Compound; Space group; Theory; Remark; Bulk modulus K [GPa]
Sc2BiSbSe6; Cm; SevenNet-0+D3(BJ) (machine-learned potential); -; 40
Gd3Ni3Al2Ga; Amm2; SevenNet-0 (machine-learned potential); -; 95
Ac2La4O8IBr; I4/mmm; SevenNet-l3i5 (machine-learned potential); -; 60
TaCrAlC; P-6m2; PBEsol; -; 187
BaZnBiSb; I4/mmm; r²SCAN; -; 39
Mg2Cd4TeSe5; P1; PET-OMat-S (machine-learned potential); -; 43
In2Al3GaN6; Pm; PET-MAD-S 1.6+D3(BJ) (machine-learned potential); -; 182
Pt4Te3Se5; Pm; PET-OMAD-S (machine-learned potential); -; 82
SrMg5SeS5; P1; PET-OMAD-S (machine-learned potential); -; 67
PdNi2B; Cmcm; PBEsol; -; 237
Cs3KAg2As2; Pm; HSE06; -; 17
MnZnF4; P2_1/c; MACE-MPA-0 (machine-learned potential); not the ground state; 89